We ran GGA-PBEsol on a neutral Hg-on-Si antisite in Li2HgSiSe4 (space group I-42m) (32-atom cell, from the pure elements) and found that its ΔEf is 3.06 eV.
We ran HSE on V_Mg⁰ in MgLa₇ (space group Fm3̄m, #225) (32-atom cell, Mg-rich) (remark: doubtful: it includes the strain energy of another functional's geometry) and found that its ΔEf is 1.86 eV.
We ran r²SCAN+rVV10 on a neutral Nb vacancy in NbWTe4 (space group P-3m1) (48-atom cell, from the pure elements) and found that its ΔEf is 2.71 eV.
When V_Ge⁰ (site 3 of 9) in Ge₉Si₅ (space group Cm, #8) (42-atom cell, Si-rich) is calculated with LDA (remark: doubtful: it includes the strain energy of another functional's geometry), the ΔEf is 3.08 eV.
We ran MACE-MPA-0 (machine-learned potential) on a neutral Zr-on-Hf antisite (site 3 of 3) in Hf3ZrO8 (space group Pm) (48-atom cell, from the pure elements) and found that its ΔEf is 0.51 eV.
When a neutral Ge vacancy in Ti10Ge3Si3 (space group P-62m) (32-atom cell, from the pure elements) is calculated with PET-OMat-S (machine-learned potential), the ΔEf is 3.62 eV.
We ran MACE-MPA-0 (machine-learned potential) on V_Al⁰ (site 6 of 6) in GaAl₃As₄ (space group P3m1, #156) (64-atom cell, from the pure elements) and found that its ΔEf is 3.77 eV.
We ran BEEF-vdW on a neutral Sn vacancy in MgCu2SnTe4 (space group P-42m) (32-atom cell, from the pure elements) (remark: doubtful: it includes the strain energy of another functional's geometry) and found that its ΔEf is 1.89 eV.
We ran PET-OMat-S+D3(BJ) (machine-learned potential) on Gaᵢ⁰ in Ga₈Te₄SeS₃ (space group Pm, #6) (32-atom cell, from the pure elements) and found that its ΔEf is 0.81 eV.
We ran HSE on Ge_Si⁰ (next to 2 Ge and 2 Si) in SiGe (space group R3, #146) (32-atom cell, Ge-rich) (remark: doubtful: it includes the strain energy of another functional's geometry) and found that its ΔEf is 0.36 eV.
We ran LDA on V_Nb⁰ (next to 6 Se) in NbWS₂Se₂ (space group P3m1, #156) (48-atom cell, from the pure elements) (remark: doubtful: it includes the strain energy of another functional's geometry) and found that its ΔEf is 4.17 eV.
When V_La⁰ in La₃Y₃ScSe₈ (space group R3̄m, #166) (30-atom cell, from the pure elements) is calculated with r²SCAN+SOC (remark: doubtful: it includes the strain energy of another functional's geometry), the ΔEf is 1.68 eV.
We ran HSE on V_Ag⁰ in AuAg₂Sn (space group P4/mmm, #123) (32-atom cell, from the pure elements) (remark: doubtful: it includes the strain energy of another functional's geometry) and found that its ΔEf is 0.40 eV.
When Co_Se⁰ (next to 1 Co and 3 Cr) in InCr₄CoSe₈ (space group F4̄3m, #216) (28-atom cell, from the pure elements) is calculated with SevenNet-0 (machine-learned potential), the ΔEf is 4.08 eV.
We ran HSE on V_Yb⁰ in YbNi₂Si₂ (space group I4/mmm, #139) (25-atom cell, from the pure elements) (remark: doubtful: it includes the strain energy of another functional's geometry) and found that its ΔEf is 3.71 eV.
We ran r²SCAN on V_Cs⁰ in Cs₂KCdF₆ (space group C2/m, #12) (30-atom cell, from the pure elements) (remark: doubtful) and found that its ΔEf is 6.80 eV.